DFT results

According to r2SCAN meta-GGA, SmMnSbO (P4/nmm, #129) (300 K) has a median mean free path of heat-carrying phonons of 23 nm, a median vg (heat carriers) of 1.9 km/s and a κ-weighted median phonon relaxation time of 13 ps.
At the r2SCAN meta-GGA level, KLi4NbO5 (P-1, #2) shows a mean atomic volume of 10.8 Å³ per atom.